Computed values

[DFT-LDA] corundum-type Ti2O3 (space group R-3c): formation energy per atom = -3.31 eV/atom; vs lab value: formation enthalpy -1521.9 kJ/mol
[r2SCAN meta-GGA] ordered In0.25Ga0.75As0.5Sb0.5 (space group Amm2): formation energy per atom = -0.28 eV/atom
[MS2] Mg2GeHfO6 (space group Cc) (remark: doubtful: it includes the strain energy of another functional's geometry): formation energy per atom = -2.51 eV/atom
[GGA-PBEsol] ordered PbZr0.5Ti0.5O3 (space group P4/mbm): formation energy per atom = -2.47 eV/atom
[LAK] ordered Sr0.5Ca0.5CuSe2 (space group P4/mmm) (remark: doubtful: it includes the strain energy of another functional's geometry): formation energy per atom = -1.05 eV/atom
[DFT-LDA] vanadium pentasulfide (space group Cmmm), relaxed from Cmmm: formation energy per atom = -0.62 eV/atom
[MACE-MPA-0+D3(BJ) (machine-learned potential)] ordered In4Ge0.5Si0.5O8 (space group P-1): formation energy per atom = -1.80 eV/atom
[GGA-PBEsol] Ca2FeNbO6 (space group P4/mmm) (remark: doubtful: it includes the strain energy of another functional's geometry): formation energy per atom = -2.55 eV/atom
[PET-OMAD-S (machine-learned potential)] Se4Sn3Te2 (space group P3m1) (remark: doubtful: it includes the strain energy of another functional's geometry): formation energy per atom = -0.22 eV/atom
[GGA-PBE] BiO6Ru2Sc (space group P4/mmm) (remark: doubtful: it includes the strain energy of another functional's geometry): formation energy per atom = -1.06 eV/atom
[rSCAN] lanthanum titanium trioxide (space group P3m1) (remark: doubtful: it includes the strain energy of another functional's geometry): formation energy per atom = -3.19 eV/atom
[GGA-PBEsol] Y6ScAlN8 (space group C2/m): formation energy per atom = -1.70 eV/atom
[PET-MAD-S 1.6 (machine-learned potential)] FPSn (space group P-6m2): formation energy per atom = -0.54 eV/atom
[SevenNet-0 (machine-learned potential)] ordered Sn0.75Ge0.25Se (space group Cm) (remark: doubtful: it includes the strain energy of another functional's geometry): formation energy per atom = -0.28 eV/atom
[DFT-LDA] ordered Hf0.25Zr0.75Se2 (space group P-42m) (remark: doubtful: it includes the strain energy of another functional's geometry): formation energy per atom = -1.09 eV/atom
[GGA-PBE] Al3O6V (space group R3): formation energy per atom = -2.77 eV/atom